compound & symmetry & system & theory & remark & Fermi contact term for ⁶⁹Ga [MHz] & axial hyperfine coupling constant b of ⁶⁹Ga (with A∥ = a + 2b) [MHz] \\
\hline
Ga1 N1 & - & Li-on-Ga substitution, charge -1, spin 1/2, about C3v symmetry, nucleus: Ga with 4 N at 1.94 to 1.95 Å, 4.37 Å from the atom with the most spin, mean of 6 alike & DFT-HSE06 & the isotropic part lacks core polarization & -6.78 & 0.80 \\
β-Ga2O3 & C2/m & As on O's site, charge 0, spin 1/2, on the O site with 3 Ga at a mean 1.91 Å, about Cs symmetry, nucleus: Ga with 4 O at 1.84 to 1.87 Å, 3.02 Å from the atom with the most spin, mean of 2 alike & DD-PBE0 on HSE06 geometries & this charge is never the stable one; the isotropic part lacks core polarization & -29.8 & 1.77 \\
Ga1 In1 O4 Zn1 & P2/m & antisite Zn on the In sublattice, Ga and Zn ordered in rows, charge +1, spin 1, on the In site with 6 O at a mean 2.19 Å, about Cs symmetry, nucleus: Ga with 5 O at 1.87 to 2.16 Å, 3.92 Å from the atom with the most spin & DD-PBE0 on HSE06 geometries & the isotropic part lacks core polarization & -10.7 & -0.21 \\